Computed values

Task: estimate the rVV10 result for O1-NiO2 in P-3m1 (-0.8% uniaxial strain along [1-100]) (remark: doubtful: it relaxed to a cell whose proportions differ from the given one's by over 8%).
Answer: hole mass (harmonic mean over directions) 3.199 m_e, energy relative to the unstrained cell 0.622 meV/atom and uniaxial stress, positive in tension -2.493 GPa

Q: What does mTASK give for CdAl4Sb4O in R3m, #160?
A: The hole mass (harmonic mean over directions) is 0.276 m_e.

Experimentally, unstrained Se (trigonal, P3121) has a hole mass of 1.4 m_e (density-of-states).
Task: estimate the r2SCAN+D3(BJ) result for Se (selenium) in C2221, #20 (-3% strain along [010], no Poisson relaxation) (remark: doubtful: it relaxed to a cell whose proportions differ from the given one's by over 8%).
Answer: hole mass (harmonic mean over directions) 0.735 m_e, energy relative to the unstrained cell 2.857 meV/atom and uniaxial stress, positive in tension -0.655 GPa

Task: estimate the DFT (LDA) result for ordered GeS0.5Se0.5 in Pmc21, #26 (remark: doubtful: it relaxed to a cell whose proportions differ from the given one's by over 8%).
Answer: hole mass (harmonic mean over directions) 0.332 m_e

Task: estimate the DFT-PBEsol result for Na2SrSe2 in P-3m1, #164.
Answer: hole mass (harmonic mean over directions) 1.285 m_e

Task: estimate the TASK result for spinel zinc gallate in Fd-3m, #227 (+1.5% equibiaxial strain in (001)) (remark: doubtful).
Answer: hole mass (harmonic mean over directions) 1.602 m_e

Task: estimate the DFT (r2SCAN) result for RbGeCl3 (rubidium germanium chloride) in R-3, #148.
Answer: hole mass (harmonic mean over directions) 4.578 m_e

Task: estimate the DFT-PBEsol result for Mg2LuSbO6 in C2/m, #12 (remark: doubtful).
Answer: hole mass (harmonic mean over directions) 2.196 m_e

Task: estimate the optB88-vdW result for HgZnO2 in R-3m (-1.6% biaxial strain in the (10-10) plane) (remark: doubtful: a label or description may not fit the structure that was computed).
Answer: hole mass (harmonic mean over directions) 1.156 m_e

Task: estimate the DFT (LDA) result for CO in Pnma.
Answer: hole mass (harmonic mean over directions) 5.366 m_e

Q: What does mTASK give for C20H12I2N4O4 in Cc, #9?
A: The hole mass (harmonic mean over directions) is 1.434 m_e.

Task: estimate the hybrid DFT (HSE06) result for CsKVF2Br4 in I-4m2, #119.
Answer: hole mass (harmonic mean over directions) 1.318 m_e and largest spin moment on one atom 1.005 μB

Q: What does MGGAC give for PbLa2ZrO6 in R32, #155?
A: The hole mass (harmonic mean over directions) is 2.206 m_e.

Q: What does DFT (r2SCAN) give for Cd3Mg3TeS3Se2 in Cm, #8 (remark: doubtful)?
A: The hole mass (harmonic mean over directions) is 0.551 m_e.

Q: What does TPSS give for C2H3InClN in P21/m, #11 (external pressure of 0.5 GPa)?
A: The hole mass (harmonic mean over directions) is 0.140 m_e.

Q: What does DFT-PBEsol give for AgCd2AlSe4 in Cm, #8 (remark: doubtful: the gap is so narrow that the bands may be inverted)?
A: The hole mass (harmonic mean over directions) is 0.146 m_e.